[rev-vdW-DF2] SiH3Cl adsorbed on the Mo (321) facet (remark: some starts fell apart, so it may be short-lived): shortest bond from adsorbate Si to surface Mo = 2.51 Å, shortest bond from adsorbate H to surface Mo = 1.84 Å, shortest bond from adsorbate Cl to surface Mo = 2.59 Å, longest Si-H bond length within the adsorbate = 1.75 Å, Si-Cl bond length within the adsorbate = 2.33 Å